First-principles data

With r2SCAN meta-GGA, we obtain for Co3Pt2Ni3 (space group P4mm) a total magnetic moment per atom of 1.1 μB per atom. Calculations on CsCl-type CoFe (at p = 12 GPa) with DFT-LDA yield a total magnetic moment per atom of 2.1 μB per atom. As measured, CoFe (Pm-3m) at ambient pressure has a saturation moment per atom of 2.5 μB (0 K).